When ZrCl2 (space group P63/mmc) is calculated with HSE06+D3, the calculated least direct gap is 2.11 eV, the density is 4.40 g/cm³ and the energy above competing phases is -110 meV/atom. We ran GGA-PBEsol on LiIrPtAl (space group F-43m) and found that its calculated band gap is 0.00 eV. We ran r²SCAN on TaO2F (space group Cc) and found that its energy of formation is -3.25 eV per atom. When KNa2AgBr4 (space group P4/mmm) is calculated with r2SCAN+rVV10, the static permittivity is 15.1. When Mg3Co4Si4 (space group I-43m) is calculated with GGA-PBEsol, the net moment is 0.00 μB per atom. When rhombohedral Bi2Te3 (gap: own, wavelength: 589, thickness: 500) is calculated with r2SCAN+D3, the calculated height of the onset of absorption above the band gap is 0.24 eV, the calculated Kane energy of the transition across the least direct gap is 0.52 eV, the spread of the onset of absorption between polarisations is 0.02 eV, the absorption coefficient at 589 nm is 100.34 per μm and the limiting solar efficiency of a film 500 nm thick is 20.7 %. When NaTaSe2 (space group P63/mmc) is calculated with HSE, the calculated band gap is 0.95 eV. When Mg2SnO4 (space group R3m) is calculated with r²SCAN, the hole mass in the heaviest direction is 5.57 mₑ, the holes' distance to the next band at their edge is 0.00 eV, the electrons' least distance to the next band, among the states near their edge is 3.15 eV and the holes' least distance to the next band, among the states near their edge is 0.00 eV. When CsAg3Se2 (space group C2/m) is calculated with r2SCAN+rVV10, the hole mass in the heaviest direction is 5.91 mₑ, the holes' distance to the next band at their edge is 0.16 eV, the electrons' least distance to the next band, among the states near their edge is 1.15 eV and the holes' least distance to the next band, among the states near their edge is 0.01 eV. When HgAs2O6 (space group P-31m) is calculated with r2SCAN+rVV10, the density is 7.25 g/cm³, the energy above competing phases is -71 meV/atom and the cohesive energy is 3.87 eV/atom. We ran r²SCAN on WReFe (space group P3m1) and found that its energy of formation is 0.04 eV per atom. We ran r2SCAN+rVV10, for the best-conducting or the mean polarisation on CsMo3S3 (space group P63/m) (wavelength: 633, thickness: 10) and found that its energy of the lowest plasmon for the best-conducting or the mean polarisation is 0.84 eV and its photon energy at which transitions between bands give an ε2 of 1 for the best-conducting or the mean polarisation is 2.10 eV. When CsGaO2 (space group C2/c) is calculated with r2SCAN, of the electrons alone, at long wavelengths, the refractive index is 1.662 and the birefringence is 0.114. When PbSnF4 (space group R-3m) is calculated with HSE, the calculated least direct gap is 4.57 eV. When PbSnF4 (fluorite, Fm-3m) is measured, the band gap is 3.5 eV (quenched to room temperature). We ran r²SCAN on Zr5NiSb9 (space group P4/n) and found that its Fermi velocity is 4.36 10⁵ m/s. When TiP2S6 (space group R3) is calculated with r2SCAN+rVV10, the energy of formation is -0.68 eV per atom.